Simulation summary

Substitutional Sr on the Ti site ($\mathrm{Sr_{Ti}}$) in tetragonal PbTiO$_3$ was studied in r2SCAN meta-GGA (remark: this charge state isn't settled), where its distance from the Sr atom to its nearest neighbour, O (charge 0) equals 2.33 Å, its displacement of the Sr atom from the lattice site (charge 0) equals 0.21 Å, its distance from the Sr atom to its nearest neighbour, O (charge -2) equals 2.28 Å and its displacement of the Sr atom from the lattice site (charge -2) equals 0.22 Å. Within DD-PBE0 on HSE06 geometries, Ga on Si's site next to Se on Si's site in diamond cubic Si (Fd-3m) (charge 0, spin 1/2, about C3v symmetry, nucleus: Ga with 3 Si at 2.38 Å and 1 Se at 2.63 Å, part of the defect, 4.11 Å from the atom with the most spin) (remark: probably depends on the cell's size) is found to have a net spin on the atom (in its Voronoi cell) of 0.026 electrons.